DFT results

Al$_4$GaIn$_3$N$_6$P$_2$ (No. 8) by DFT-r2SCAN → Ga$_2$Al$_2$N$_3$P–In$_2$Al$_2$N$_3$P mixing energy (Cmm2 endmembers as reference) 16.38 meV/atom
Al$_2$GaInN$_3$P (No. 8) by PBEsol+D3(BJ) (remark: doubtful: it includes the strain energy of another functional's geometry) → Ga$_2$Al$_2$N$_3$P–In$_2$Al$_2$N$_3$P mixing energy (Cmm2 endmembers as reference) 12.36 meV/atom